DFT results

With LDA, we obtain for Au3 Co1 in #139 (remark: not the ground state) a bulk modulus of 197 GPa.